DFT results

[Pd(CH2N5)(OH)(H2O)2](aq), square planar, singlet, ligand bound by 1 ring N; ligand, in any protonation state: 5-aminotetrazolate by ωB97M-V/SMD//B3LYP-D4 with no outer waters -> Pd charge in Knizia's intrinsic atomic orbital scheme 0.94 e, intrinsic atomic orbital charge on the 5-aminotetrazolate ligand -0.66 e, net charge of the coordinated OH group in the intrinsic atomic orbital basis -0.56 e, mean IAO charge of the aqua ligands 0.14 e, IAO charge on the most positive H 0.444 e